Simulation summary

## α-cristobalite SiO2(101) with 4.9 single silanols per nm², reaction O-Hf(MeCp)2(OMe)* + H2O → O-Hf(MeCp)(OH)(OMe)* + MeCpH (co-reactant's ligand exchange; following O-H* + Hf(MeCp)2Me(OMe) → O-Hf(MeCp)2(OMe)* + CH4; the grafted Hf is bonded to one O of the surface), 1.63 nm² cell
transition-state theory on rev-vdW-DF2//r2SCAN+rVV10 results
remark: r2SCAN+rVV10 missed its lab check on barriers; a higher saddle may lie on the way
common logarithm of the rate constant in s⁻¹ for the adsorbed reactant to cross the barrier at 300 °C: 4.4
common logarithm of the rate constant in s⁻¹ for the adsorbed reactant to cross the barrier at 400 °C: 5.7

## dimer-reconstructed Si(100)-(2×1) surface with each dimer atom capped by one Cl, etch step Cl(g) → Cl (on the site's own Si), with the surface's Ge-Si (the named bond) parted (the first reaction of Cl• near the Si-Ge back bond of (*Ge)(*Si)SiCl2; once the site has reacted with 1 Cl2; Ge in place of one of the site's Si neighbours), A = 1.18 nm² per surface cell
transition-state theory on rev-vdW-DF2//r2SCAN+rVV10 results
remark: r2SCAN+rVV10 missed its lab check on barriers; another bond may react more easily; includes the strain of a crowded layer; semilocal DFT tends to lower or remove radicals' barriers; the path was followed in a higher electronic state; the saddle may be that of another motion
lg(k/s⁻¹) at 25 °C, reactant already adsorbed: 11.4
lg(k/s⁻¹) at 250 °C, reactant already adsorbed: 11.7
lg(k/s⁻¹) at 600 °C, reactant already adsorbed: 11.9

## otherwise H-passivated 4H-SiC(0001) surface with bilayer-high steps, reaction SiH3* → SiH2* + H* (decomposition of an adsorbed fragment; the group's H moves to a surface C atom that is two bonds from its site) at two neighbouring atoms of a step's edge (C-SiH3 and bare C), lateral cell area of 2.62 nm²
transition-state theory on rev-vdW-DF2//r2SCAN+rVV10 results
remark: r2SCAN+rVV10 missed its lab check on barriers
log10 of k in 1/s for the activated step at a temperature of 1100 °C: 11.1
log10 of k in 1/s for the activated step at a temperature of 1350 °C: 11.4
log10 of k in 1/s for the activated step at a temperature of 1600 °C: 11.6

## AlN(0001) surface with 3/4 ML OH and 1/4 ML H2O atop the surface Al atoms, etch step *Al + *OH + HF(g) → *Al-F + H2O(g) (HF turning OH into H2O), A = 1.00 nm² per surface cell
transition-state theory on ωB97M-V//r2SCAN+rVV10 results
remark: not checked against measurements; other bonds change too; the polar slab has an unscreened field; the surface is metastable, as it has a lower form
lg(k/s⁻¹) at 25 °C, reactant already adsorbed: 2.3
lg(k/s⁻¹) at 250 °C, reactant already adsorbed: 6.5
lg(k/s⁻¹) at 600 °C, reactant already adsorbed: 8.8

## clean Ge(001)-2×1, reaction BH3(g) → BH2* + H* (dissociative adsorption) at neighbouring atoms of two dimers in one row (bare Ge and bare Ge), 2.56 nm² cell
transition-state theory on HSE06-D3(BJ)//r2SCAN+rVV10 results
remark: r2SCAN+rVV10 missed its lab check on barriers
common logarithm of the rate constant in s⁻¹ for the adsorbed reactant to cross the barrier at 300 °C: 6.9
common logarithm of the rate constant in s⁻¹ for the adsorbed reactant to cross the barrier at 400 °C: 7.9
common logarithm of the rate constant in s⁻¹ for the adsorbed reactant to cross the barrier at 500 °C: 8.6

## hydrogen-passivated silicon (110) surface outside the reaction site, reaction SiH2CH3* → SiH* + CH4(g) (elimination from an adsorbed fragment; the group's CH3 leaves with one of its own H atoms) at two bonded surface atoms (Ge-SiH2CH3 and Ge-H), lateral cell area of 1.25 nm²
transition-state theory on r2SCAN+rVV10 results
remark: not checked against measurements
log₁₀ of the first-order rate constant for crossing the barrier from the start of the path, in s⁻¹, at 400 °C: -6.9
log₁₀ of the first-order rate constant for crossing the barrier from the start of the path, in s⁻¹, at 600 °C: -2.2
log₁₀ of the first-order rate constant for crossing the barrier from the start of the path, in s⁻¹, at 800 °C: 0.8
log₁₀ of the first-order rate constant for crossing the barrier from the start of the path, in s⁻¹, at 1000 °C: 2.8

## clean (-111)-oriented slab of monoclinic HfO2, ligand transfer O* + NbF5 → O-NbF4* + F*, which hands F to a top Hf atom (originally bonded to 6 O), A = 1.31 nm² per surface cell
transition-state theory on RPBE//r2SCAN+rVV10 results
remark: not checked against measurements; a higher saddle may lie on the way
lg(k/s⁻¹) at 150 °C, reactant already adsorbed: 7.0
lg(k/s⁻¹) at 250 °C, reactant already adsorbed: 8.0
lg(k/s⁻¹) at 350 °C, reactant already adsorbed: 8.7

## alpha-AlF3 (01-12), 6-fold coordinated site, ligand transfer F* + AlCl(CH3)2 → CH3* + AlFCl(CH3), which hands CH3 to a top Al atom (originally bonded to 6 F), A = 1.92 nm² per surface cell
transition-state theory on rev-vdW-DF2//r2SCAN+rVV10 results
remark: r2SCAN+rVV10 missed its lab check on barriers; a higher saddle may lie on the way; a lower path may exist; the barrier may be largely the molecule's release from another site; the products lie above the transition state; the saddle may be that of another motion
lg(k/s⁻¹) at 150 °C, reactant already adsorbed: -4.1
lg(k/s⁻¹) at 250 °C, reactant already adsorbed: -1.0
lg(k/s⁻¹) at 350 °C, reactant already adsorbed: 1.1

## otherwise H-covered GaN(0001), reaction CH3* + H* → CH4(g) (recombinative desorption) at two neighbouring top atoms (Ga-CH3 and Ga-H), H on three top atoms in four, 1.05 nm² cell
transition-state theory on HSE06-D3(BJ)//r2SCAN+rVV10 results
remark: r2SCAN+rVV10 missed its lab check on barriers
log10 of k in 1/s for the activated step at a temperature of 700 °C: -0.4
log10 of k in 1/s for the activated step at a temperature of 900 °C: 1.9
log10 of k in 1/s for the activated step at a temperature of 1100 °C: 3.6

## hydroxylated (-111) surface of monoclinic ZrO2, bearing 4.5 bridging OH groups per square nanometre, reaction O-H* + TiCl4 → O-TiCl3* + HCl (first ligand exchange), lateral cell area of 1.33 nm²
transition-state theory on rev-vdW-DF2//r2SCAN+rVV10 results
remark: r2SCAN+rVV10 missed its lab check on barriers
common logarithm of the rate constant in s⁻¹ for the adsorbed reactant to cross the barrier at 100 °C: 3.7
common logarithm of the rate constant in s⁻¹ for the adsorbed reactant to cross the barrier at 200 °C: 5.5
common logarithm of the rate constant in s⁻¹ for the adsorbed reactant to cross the barrier at 300 °C: 6.7
common logarithm of the rate constant in s⁻¹ for the adsorbed reactant to cross the barrier at 400 °C: 7.5